{"formula": "Zn at the (11-24)[1-100] symmetric tilt grain boundary in hcp Ru", "case": "1.55 solute atoms per nm²", "xc": "RPBE", "remark": "the same calculation in r2SCAN missed its lab check", "impurity segregation energy at its preferred segregation site, relative to its preferred site in bulk ruthenium (negative if bound) [eV]": -0.74}